DFT results

In the lab, Sr2FeMoO6 (I4/m) shows a density of 5714 kg/m³, or 5.714 g/cm³ (tetragonal double perovskite). PBE gives tetragonal strontium iron molybdenum oxide (I4/m) a density of 5.59 g/cm³, an energy above competing phases of 54 meV/atom, a cohesive energy of 5.61 eV/atom and a states at Fermi level of 0.19 per eV per atom. r2SCAN+rVV10 gives SrHf2O4F2 (Pbcn) a density of 7.33 g/cm³, an energy above competing phases of 91 meV/atom and a cohesive energy of 7.08 eV/atom. Measurements on Nb2SnC (P63/mmc) find a density of 8.4 g/cm³ (theoretical density from lattice parameters). r²SCAN gives Nb2SnC MAX phase (P63/mmc) a density of 8.25 g/cm³, an energy above competing phases of -32 meV/atom and a states at Fermi level of 0.40 per eV per atom. In experiments on BeSO4 (I-4), the density is 2.5 g/cm³ (tetragonal, 298 K). r2SCAN+rVV10 predicts that alpha-anhydrous beryllium sulfate has a density of 2.58 g/cm³, an energy above competing phases of -174 meV/atom and a cohesive energy of 5.08 eV/atom. r2SCAN+D4 gives TiGeTeSe2 (Pnma) a density of 5.25 g/cm³. r²SCAN predicts that LiMn6Ge4Bi2 (P6/mmm) has a density of 7.26 g/cm³, a cohesive energy of 3.14 eV/atom and a states at Fermi level of 0.54 per eV per atom. r2SCAN+U gives MgCo2MnO4 (P2) a density of 5.48 g/cm³ and an energy above competing phases of 14 meV/atom. r2SCAN+rVV10 predicts that Li2NiO2 (P-3m1) has a density of 4.24 g/cm³ and a cohesive energy of 4.45 eV/atom.